Ti₂N₂ClBr (Pmm2, No. 25), nanosheet, 1 layer thick
functional: LDA
remark: doubtful
CBM depth below vacuum: 5.7 eV

(11-20) Cd₂AsCl surface (P3m1, No. 156), t_film = 6.6 Å
functional: HSE06
calculated band gap: 1.7 eV

(11-20) MgZn₄S₄Se surface (R3m, No. 160), t_film = 3.9 Å
functional: PET-MAD-S 1.6+D3(BJ) (machine-learned potential)
surface formation energy: 0.5 J m⁻²

Cs2TeI6 (Fm-3m), (111) surface, 20.1 Å film
functional: PBEsol
IP: 5.7 eV

bismuth telluride (R-3m, No. 166), nanosheet, 3 monolayers
functional: PBE+D3(BJ)
IP: 4.9 eV
experiment: Bi2Te3 (R-3m): ionisation energy = 5.3 eV (photoemission threshold)

SbAsO₅ (C2/c, No. 15)
functional: PBE
formation enthalpy: -1.2 eV atom⁻¹

InAlO3 (R3c), Sn substituting for Al, 1 in 8
functional: PET-OMat-S (machine-learned potential)
ΔE_sub: 4.8 eV

Ga4PAs2Sb (I-4), Sn substituting for Sb, 1 in 4
functional: r2SCAN
remark: doubtful
net spin magnetisation per cell: 0.260 μ_B
max. atomic spin moment m_s: 0.065 μ_B

HfGe (P-3m1, No. 164), arsenic-for-germanium substitution (As_Ge), x_As = 25%
functional: PBE
cell length a: 3.504 Å
c lattice constant: 7.759 Å
mean distance between the dopant and its 3 nearest neighbours: 2.553 Å
ΔV/V (per-atom volumes): 0.283 %

(110) zinc-blende boron arsenide surface, t_film = 13.5 Å
functional: PBE0@PBE
IP: 5.8 eV

1T-vanadium ditelluride (P-3m1, No. 164)
functional: r²SCAN+rVV10
density of states N(E) averaged over approximately E_F ± 0.2 eV: 0.640 states/eV per atom
avg. Fermi velocity v_F: 2.658 10⁵ m/s
spin polarisation in the vicinity of the Fermi level: 72.35 %
max. atomic spin moment m_s: 1.513 μ_B

In3GaTeSe3 (P3m1), Hg substituting for In (next to 1 In and 3 Te), 1 in 12
functional: PBE+D3(BJ)
remark: doubtful
net spin magnetisation per cell: 0.334 μ_B
max. atomic spin moment m_s: 0.058 μ_B